Simulation summary

r²SCAN predicts that a neutral Al vacancy (site 6 of 6) in GaAl6As5Sb2 (Cm) (42-atom cell) (remark: doubtful: the moment doesn't fit the electron count, so bands are partly filled on this k-mesh) has a M$_{tot}$ per cell of 1.713 Bohr magnetons and a maximum atom-resolved spin moment of 0.251 Bohr magnetons. rev-vdW-DF2 gives the point defect V$_{Mo}^{×}$ in WMoS$_{4}$ (P-6m2) (24-atom supercell) (remark: doubtful: the moment doesn't fit the electron count, so bands are partly filled on this k-mesh) a M$_{tot}$ per cell of 1.816 Bohr magnetons and a maximum atom-resolved spin moment of 0.240 Bohr magnetons. r²SCAN gives the point defect Vac$_{Li}^{×}$ (site 1 of 2) in β-Li$_{3}$VO$_{4}$ (32-atom supercell) a M$_{tot}$ per cell of 1 Bohr magnetons and a maximum atom-resolved spin moment of 0.191 Bohr magnetons. GGA-PBE gives a neutral In vacancy (site 2 of 3) in In3GaN4 (P3m1) (32-atom cell) a M$_{tot}$ per cell of 2.975 Bohr magnetons and a maximum atom-resolved spin moment of 0.559 Bohr magnetons. LDA gives the point defect V$_{Ga}^{×}$ in GaAlO$_{3}$ (R32) (40-atom supercell) a M$_{tot}$ per cell of 3 Bohr magnetons and a maximum atom-resolved spin moment of 0.282 Bohr magnetons. rSCAN gives the point defect V$_{P}^{×}$ in Ga$_{4}$As$_{3}$P (P-43m) (32-atom supercell) (remark: doubtful) a M$_{tot}$ per cell of 0.333 Bohr magnetons and a maximum atom-resolved spin moment of 0.022 Bohr magnetons. GGA-PBEsol gives the point defect V$_{Cd}^{×}$ in CdZnS$_{2}$ (P3m1) (36-atom supercell) (remark: doubtful: the moment doesn't fit the electron count, so bands are partly filled on this k-mesh) a M$_{tot}$ per cell of 1.201 Bohr magnetons and a maximum atom-resolved spin moment of 0.147 Bohr magnetons. LAK gives the point defect N$_{O}$ (site 4 of 4) in CdZn$_{3}$O$_{4}$ (R3m) (dopant: N, 25%) (remark: doubtful: the moment doesn't fit the electron count, so bands are partly filled on this k-mesh) a M$_{tot}$ per cell of 0.702 Bohr magnetons and a maximum atom-resolved spin moment of 0.401 Bohr magnetons.